Simulation summary

At the r2SCAN meta-GGA level, Co2 Ir1 Sb6 [No. 162] shows a bulk modulus of 105 GPa.
According to r2SCAN meta-GGA, La2 Si2 Y1 [No. 127] has a resistivity times mean free path along worst axis of 80.8 ×10⁻¹⁶ Ω m² and a spin polarisation of current of 55 %.